First-principles data

With r2SCAN+rVV10, we obtain for the etch step (*O)SiF3 + CF3(g) → *O• + SiF3(CF3)(g) (CF3• breaking the last Si-O back bond, from the Si side; once the site has reacted with 2 HF) on amorphous SiO2 (4.1 F nm⁻²) (site with one Si atom initially bonded to three F (1.56, 1.57, 1.57 Å) and one O (1.60 Å), 1.45 nm² surface cell) (remark: one patch of a glass that a learned potential made; one site of one small amorphous model; the surface is metastable, as it has a lower form) a TS Bader partial charge on the reacting O atom of -1.54 e, a TS Bader partial charge on the reacting Si atom of 3.31 e and a TS Bader partial charge on the reacting C atom of 1.40 e.